HSE06 run on H interstitial (H_i) near the interface, m-ZrO2(001) on a-SiO2, depth of 0.1 Å in amorphous SiO2 from interface 1, 1 O neighbor(s) in charge state +1, 1 Si and 1 Zr neighbor(s) in charge state -1 (remark: one site in one model; the H stays a proton, with its electrons on the stack's own atoms; a charge may be bound only by the small cell; this method missed its lab check) finished: spacing of the (q/q−1) and (q+1/q) charge transition levels, U_eff = ε(q/q−1) − ε(q+1/q), at q = 0 = -1.51 eV